{"compound": "amorphous indium gallium zinc oxide with an atomic ratio of In:Ga:Zn = 5:1:3", "system": "O atom (bonded to 2 In and 2 Zn at 1.96 to 2.28 Å), undefected host, quenched structure no. 3", "method": "r2SCAN with semicore states", "remark": "such values missed their lab check; a learned potential made the glass; the sign means little, as η is near 1", "¹⁷O quadrupole coupling constant (C_Q) [MHz]": 1.72}